Within vdW-DF-C09, the (110) facet of full-Heusler ZrNi2In (d_slab = 8.8 Å) is found to have an electronic density of states near the Fermi level (within about 0.2 eV) of 0.716 states/eV per atom. Within hybrid DFT (HSE06), the (110) facet of MgAg2Cu (Fm-3m, No. 225) (d_slab = 11.1 Å) is found to have a calculated band gap E_g of 0.0 eV. Within DFT (PBEsol), a film with its surfaces parallel to the (100) planes of YNiSiN (ca. 7 Å thick, in the ordered crystal's own setting, outermost Ni sites occupied by Fe) is found to have an electronic density of states near the Fermi level (within about 0.2 eV) of 0.563 states/eV per atom, a spin polarisation of the electronic states near the Fermi level of -13.14 % and a largest on-site spin moment of 1.752 μB. The (110) facet of Nb3Cr (Fm-3m, No. 225) (d_slab = 4.5 Å) was studied in hybrid DFT (HSE06), where its calculated band gap E_g equals 0.0 eV. Within r²SCAN+SOC, the (10-10) facet of SrPd2Ga (P63/mmc, No. 194) (d_slab = 7.5 Å) (remark: doubtful: it includes the strain energy of another functional's geometry) is found to have a surface formation energy of 1.2 J m⁻². Within hybrid DFT (HSE06), Va_Cs^0 (site 1 of 3) in ordered Cs1.5K0.5S (P-4m2, No. 115) (pure-element reservoirs, 24-atom supercell) (remark: doubtful: it includes the strain energy of another functional's geometry) is found to have an energy of formation of 2.7 eV. Within r²SCAN+D3(BJ)-ATM, Ta10W (C2/m, No. 12) is found to have an electronic density of states near the Fermi level (within about 0.4 eV) of 1.170 states/eV per atom. Within DFT (r2SCAN), Al5GaAsP5 (R3, No. 146) is found to have a ρ_calc of 2.886 g/cm^3, a mean distance to the closest neighbouring atom of 2.373 Å, a lattice parameter a of 6.723 Å, a lattice constant c of 19.16 Å, an average distance from Ga to its 4 nearest neighbors of 2.377 Å and an average distance from Al to its 4 nearest neighbors of 2.384 Å. Mg_Zn (site 2 of 3) in La2Zn4Al3Si (C222, No. 21) (on 1 of 12 sublattice sites) was studied in vdW-DF2 (remark: doubtful: it includes the strain energy of another functional's geometry), where its energy of substitution equals 0.3 eV. Within SG4, omega-phase titanium is found to have an electronic density of states near the Fermi level (within about 0.2 eV) of 0.991 states/eV per atom and an average Fermi velocity of 2.220 10⁵ m/s. Fe_Ru in RuCuO4 (Pnc2, No. 30) (on 1 of 4 sublattice sites) was studied in r²SCAN+rVV10 (remark: doubtful: the cells may be in different spin or electronic states, so their differences needn't come from the stated change), where its electronic density of states near the Fermi level (within about 0.4 eV) equals 0.381 states/eV per atom, its spin polarisation of the electronic states near the Fermi level equals 1.87 % and its net magnetic moment of the simulation cell (spin only) equals 0.858 μB. The (11-20) facet of ordered ScTe0.5S0.5 (R3m, No. 160) (d_slab = 3.8 Å) was studied in PET-OMAD-S (machine-learned potential), where its surface formation energy equals 0.9 J m⁻². Au_Rh in Mg3TiRh4 (P4/mmm, No. 123) (on 1 of 16 sublattice sites) was studied in DFT (r2SCAN), where its lattice parameter a equals 4.355 Å, its lattice constant c equals 6.208 Å, its mean dopant-site bond length (CN = 14) equals 2.880 Å and its per-atom volume change ΔV/V_0 equals 0.868 %. Within rVV10, Sb substituting for Ge in Ni2Ge (P63/mmc) (1 in 12) is found to have an energy of substitution of 0.8 eV. Within DFT (PBEsol), the (010) facet of Ni3AgSn2Sb (Cm, No. 8) (d_slab = 4.1 Å) is found to have an electronic density of states near the Fermi level (within about 0.2 eV) of 0.734 states/eV per atom. Within PET-OMAD-S (machine-learned potential), the (10-10) facet of Rh2In2Sn (P-3m1, No. 164) (d_slab = 3.8 Å) is found to have a surface formation energy of 1.5 J m⁻². Within r²SCAN+SOC, Pd15SeTe16 (P-3m1) is found to have an electronic density of states near the Fermi level (within about 0.4 eV) of 0.524 states/eV per atom. Within DFT (r2SCAN), Sr3Pd (Cmcm, No. 63) is found to have an electronic density of states near the Fermi level (within about 0.4 eV) of 0.688 states/eV per atom. The (11-20) facet of HgZn2Te3 (P3m1, No. 156) (d_slab = 8.8 Å) was studied in DFT (r2SCAN), where its surface formation energy equals 0.2 J m⁻². Within DFT (PBEsol), Ca2AsI (R-3m) is found to have a calculated min. direct gap of 1.690 eV. Sr2MgS2I2 (I4/mmm, No. 139) was studied in DFT (PBEsol), where its hole eff. mass (directional harmonic avg.) equals 0.743 m0, its Hill shear modulus equals 19.14 GPa, its modulus of elasticity (Hill average) equals 49.33 GPa, its elastic modulus C11 equals 79.13 GPa, its elastic modulus C12 equals 29.18 GPa and its elastic modulus C13 equals 19.35 GPa. Within hybrid DFT (HSE06), the (10-10) surface of LaScCu4 (P6/mmm) (7.3 Å film) (remark: doubtful: it includes the strain energy of another functional's geometry) is found to have a surface formation energy of 1.2 J m⁻². Within DFT (r2SCAN), Ag substituting for Zn in Mg2Cd2ZnS5 (Cm) (1 in 5) is found to have a net magnetic moment of the simulation cell (spin only) of 1 μB and a largest on-site spin moment of 0.223 μB. Within BLYP, Va_Sc^0 (site 3 of 3) in YScN2 (C2, No. 5) (36-atom supercell) (remark: doubtful: the moment doesn't fit the electron count, so bands are partly filled on this k-mesh) is found to have a net magnetic moment of the simulation cell (spin only) of 1.653 μB and a largest on-site spin moment of 0.250 μB.